At the r2SCAN level, trigonal Na$_2$HfF$_6$ (sodium hexafluorohafnate) (P$\bar{3}$1m) shows an ε(0) of 5.6.
According to r²SCAN+rVV10, tetragonal CdGeS$_4$Sn (I$\bar{4}$) has an average volume per atom of 23.1 Å³ per atom.
At the r²SCAN+rVV10 level, hexagonal AgBa$_2$I$_2$P (P6$_3$/mmc) shows a ρ of 5.06 g/cm3, an energy relative to competing phases of 98 meV/atom and a cohesion energy of 3.74 eV atom⁻¹.
At the HSE06+D3 level, Cu2Mg2Se3 (R-3m) shows a net magnetic moment μ of 0.00 Bohr magnetons per atom.
At the r2SCAN level, hexagonal C$_5$Ca$_3$K$_4$O$_{15}$ (P$\bar{6}$2m) shows an energy relative to competing phases of 31 meV/atom.
According to r2SCAN, tetragonal P$_2$Pt$_2$Sr (I4/mmm) has a net magnetic moment μ of 0.00 Bohr magnetons per atom.
At the r²SCAN+D4 level, I-copper tungsten selenide shows a calculated bandgap energy of 1.42 eV.
According to r2SCAN, tetragonal PbSbTl$_2$ (P4/nmm) has a ρ of 9.84 g/cm3 and an electronic DOS g(E$_F$) of 0.468 per eV per atom.
According to r²SCAN, of the electrons alone, at long wavelengths, rhombohedral F$_6$HfMg (R$\bar{3}$) has a birefringence δ of 0.004 and an index of refraction of 1.445.
At the r²SCAN+rVV10 level, trigonal IMnSbTe$_2$ (P3m1) shows a ρ of 5.83 g/cm3, an energy relative to competing phases of 12 meV/atom and a cohesion energy of 2.95 eV atom⁻¹.
According to HSE06, tetragonal NaScF$_4$ (sodium scandium tetrafluoride) (P4/nbm) has a calculated minimum direct band gap of 8.54 eV.
According to r2SCAN, CaMgSn2O6 (R3) has a formation enthalpy of -2.37 eV atom⁻¹.
According to r2SCAN, tetragonal AsCsIn$_4$Sb (I$\bar{4}$m2) has a formation enthalpy of -0.27 eV atom⁻¹.
At the r²SCAN with the coupling to phonons level, trigonal Cu$_2$GaSr$_2$ (P$\bar{3}$m1) shows a γ (r2SCAN) of 7.92 mJ/(mol K²).
According to r2SCAN, BaHf(BO3)2 (R-3) (temperature: 300) has a maximum directional lattice thermal conductivity at 300 K from the Boltzmann transport equation with r2SCAN of 2.56 W/(m K), a lattice thermal conductivity along the least conductive direction at 300 K (BTE, r2SCAN) of 1.32 W/(m K), a κ$_L$,max/κ$_L$,min at 300 K (r2SCAN, BTE) of 1.93, a κ$_L$ (avg., isotopically pure, 300 K, r2SCAN-BTE) of 2.17 W/(m K), a ⟨Γ/ω⟩ (phonon BTE, r2SCAN, 300 K) of 4.7 % and a r2SCAN BTE coherent share of κ$_{lat}$ at 300 K of 15 %.
According to r²SCAN+rVV10, hexagonal ScOCl (scandium oxychloride) (P$\bar{6}$m2) has a net magnetic moment μ of 0.00 Bohr magnetons per atom.